{"compound": "Cu-Zn compound CuZn", "system": "(110)-oriented film, thickness of about 8 Å, with substitution of the outermost Cu by Ti", "method": "PBEsol", "calculated Eg [eV]": 0.00}
{"compound": "Ge3Sn (10-10)", "space_group": "P-3m1", "system": "H-capped slab of thickness 7.2 Å", "method": "PBE", "calculated Eg [eV]": 0.64}